Calculated properties

G0W0@ωB97X-D3(BJ)//ωB97X-D3(BJ) run on gaseous Ta(NtBu)(NEtMe)3, name: (tert-butylimido)tris(ethylmethylamido)tantalum (TBTEMT) (remark: not checked against measurements) finished: binding energy of occupied level 25, counted from the highest, with levels of like energy grouped = 19.1 eV, binding energy of occupied level 26, counted from the highest, with levels of like energy grouped = 21.2 eV, binding energy of occupied level 27, counted from the highest, with levels of like energy grouped = 21.8 eV, binding energy of occupied level 28, counted from the highest, with levels of like energy grouped = 22.0 eV, binding energy of occupied level 29, counted from the highest, with levels of like energy grouped = 23.7 eV, binding energy of occupied level 30, counted from the highest, with levels of like energy grouped = 25.9 eV
G0W0@ωB97X-D3(BJ)//ωB97X-D3(BJ) run on gaseous WCl5(PMe3), name: pentachloro(trimethylphosphine)tungsten (remark: not checked against measurements) finished: binding energy of occupied level 25, counted from the highest, with levels of like energy grouped = 25.4 eV
G0W0@ωB97X-D3(BJ)//ωB97X-D3(BJ) run on gaseous Ir(acac)(CO)2, name: (acetylacetonato)dicarbonyliridium (remark: not checked against measurements) finished: binding energy of occupied level 25, counted from the highest, with levels of like energy grouped = 19.8 eV, binding energy of occupied level 26, counted from the highest, with levels of like energy grouped = 23.0 eV, binding energy of occupied level 27, counted from the highest, with levels of like energy grouped = 24.3 eV, binding energy of occupied level 28, counted from the highest, with levels of like energy grouped = 25.1 eV, binding energy of occupied level 29, counted from the highest, with levels of like energy grouped = 31.9 eV, binding energy of occupied level 30, counted from the highest, with levels of like energy grouped = 34.4 eV